{"compound": "Cd6SSe5", "space_group": "Cmmm", "system": "neutral Cd vacancy (site 4 of 4), 24-atom cell", "method": "r2SCAN", "mean outward displacement of first-shell atoms from the defect site [Å]": 0.110, "maximum host-atom displacement [Å]": 0.187}
{"compound": "Ni3Zn", "space_group": "I4/mmm, no. 139", "system": "neutral V_Zn center, 32-atom cell", "method": "r2SCAN", "mean outward displacement of first-shell atoms from the defect site [Å]": -0.050, "maximum host-atom displacement [Å]": 0.060}
{"compound": "Zn4S3Te", "space_group": "P-4m2, no. 115", "system": "neutral V_S center (site 1 of 2), 32-atom cell", "method": "PBEsol", "mean outward displacement of first-shell atoms from the defect site [Å]": -0.269, "maximum host-atom displacement [Å]": 1.159}
{"compound": "Hf3GaC", "space_group": "Cmcm, no. 63", "system": "neutral Hf_Ga center, 30-atom cell", "method": "r2SCAN", "mean outward displacement of first-shell atoms from the defect site [Å]": 0.048, "maximum host-atom displacement [Å]": 0.130}
{"compound": "Ti2Ir2NiCuAl2", "space_group": "P-4m2", "system": "neutral Ni-on-Al antisite, 32-atom cell", "method": "r2SCAN", "mean outward displacement of first-shell atoms from the defect site [Å]": 0.028, "maximum host-atom displacement [Å]": 0.088}
{"compound": "Fe7Al2", "space_group": "P-3m1, no. 164", "system": "neutral V_Fe center (next to 8 Fe), 36-atom cell", "method": "PBEsol", "remark": "doubtful: the result may have an error that comes from the set-up or the analysis", "mean outward displacement of first-shell atoms from the defect site [Å]": -0.093}
{"compound": "MgCoNi2C", "space_group": "P4/mmm, no. 123", "system": "neutral V_Ni center, 30-atom cell", "method": "PBEsol", "mean outward displacement of first-shell atoms from the defect site [Å]": -0.106, "maximum host-atom displacement [Å]": 0.214}
{"compound": "Mg7Sc", "space_group": "I4/mmm", "system": "neutral Sc-on-Mg antisite (next to 10 Mg and 2 Sc), 72-atom cell", "method": "r2SCAN", "mean outward displacement of first-shell atoms from the defect site [Å]": 0.009, "maximum host-atom displacement [Å]": 0.037}